Computed values

CdCl2-type cobalt dichloride in No. 166, ultrathin sheet, number of layers: 1; DFT (LDA); work function Φ: 6.4 eV